First-principles data

We ran DFT-r2SCAN on Hf₃TiNb₂N₆ (P3̄m1, No. 164) ((0001) in-plane biaxial strain of -0.75%) and found that its cell volume per atom is 10.9 A^3/atom. When an isolated sheet of In₃GaSe₃S (isotropic in-plane strain of -1.2%) is calculated with HSE06@PBE (remark: doubtful), the conduction band minimum below the vacuum level is 3.98 eV. When ordered Ga₀.₈Al₀.₂N (R3m, No. 160) is calculated with PET-MAD-S 1.6 (machine-learned potential), the bulk modulus K is 193 GPa. When Zr₄In₂BO (P3̄m1, No. 164) (8 GPa) is calculated with DFT-PBEsol, the cell volume per atom is 17.1 A^3/atom. We ran HSEsol on yttrium orthotantalate (YTaO₄) (Cmmm, No. 65) and found that its calculated band gap Eg is 4.17 eV. In experiments on YTaO4 (phase not stated), the optical gap is 5.1 eV (undoped, absorption and luminescence spectra). When Ga₂BAs₃ (P3m1, No. 156) (1.5 GPa) is calculated with DFT-r2SCAN, the dilatation ΔV/V is -1.678 %. When Hf₂ZrSiO₈ (P4̄m2, No. 115) (fixed Hf₂ZrTiO₈ cell) is calculated with DFT-PBE, the calculated band gap Eg is 1.46 eV. We ran DFT-PBEsol on ordered Ga₀.₂₅Al₀.₇₅P (Cm, No. 8) and found that its average P-site bond length (4 nearest neighbors) is 2.366 angstrom.